Calculated properties

With r2SCAN meta-GGA, we obtain for cubic OsTi3 in Fm-3m a ρ of 8.82 g/cc, an energy relative to the most stable decomposition products of 21 meV/atom, an atomisation energy per atom of 5.97 eV/atom and a DOS at the Fermi level of 0.53 per eV per atom.
Calculations on monoclinic Y3ONS2 in C2/m with diffusion Monte Carlo on cohesion (with LDA's fixed nodes, against r2SCAN) yield a DMC correction to the cohesive energy of 0.11 eV/atom.
With diffusion Monte Carlo on cohesion (with LDA's fixed nodes), we obtain for trigonal Ba2BO3Br in P-3m1 an atomisation energy per atom calculated with diffusion QMC of 5.81 eV/atom.
With r2SCAN meta-GGA, we obtain for the (100) surface plane of monoclinic CuP2 in P21/c an ionization energy of 4.23 eV.